First-principles data

With mBEEF, we obtain for SnS in P63/mmc a ΔEf of -0.2 eV per atom. Measurements on SnS (Pnma) find a formation enthalpy of -100 kJ/mol (298 K).
With PBEsol, we obtain for YZn4Ga in Cmmm a ΔEf of -0.3 eV per atom.
With SevenNet-l3i5 (machine-learned potential), we obtain for MnGaAl in P42/mmc a ΔEf of -0.3 eV per atom.
Calculations on Ca2ZrTiO6 in P4/mmm with PBEsol yield a ΔEf of -3.2 eV per atom.
Calculations on Mo5CrN6 in C2/m with PET-OMat-S (machine-learned potential) yield a ΔEf of -0.3 eV per atom.
Calculations on triiron boride in I-42m with HSE06 (remark: doubtful: it includes the strain energy of another functional's geometry) yield a ΔEf of 0.0 eV per atom.
Calculations on Hf5VC6 in C2/m with LDA (remark: doubtful: it includes the strain energy of another functional's geometry) yield a ΔEf of -0.9 eV per atom.
With PBEsol, we obtain for ZnRhSi2 in P4/nmm a ΔEf of -0.4 eV per atom.
Calculations on Al2STe2 in Imm2 with HSE06 yield a ΔEf of -0.7 eV per atom.
Calculations on Ti7Cu in I4/mmm with PET-OMat-S (machine-learned potential) yield a ΔEf of 0.0 eV per atom.
With AM05, we obtain for Cd2SnGeBi4 in Ama2 (remark: doubtful: it includes the strain energy of another functional's geometry) a ΔEf of 0.2 eV per atom.
With HSE06, we obtain for VNiGe in Pnma (remark: doubtful: it includes the strain energy of another functional's geometry) a ΔEf of -0.4 eV per atom.